We ran r2SCAN+rVV10 on a single Cu adatom on W(110) with Au in a quarter of its top layer (remark: the added element's arrangement is assumed) and found that its distance to the nearest W atom (at its lowest site) is 2.54 Å, its height above the clean surface's outermost atom (at its lowest site) is 1.45 Å, its Bader charge (at its lowest site) is -0.15 e and its magnitude of its Hirshfeld spin moment (at its lowest site) is 0.00 μB.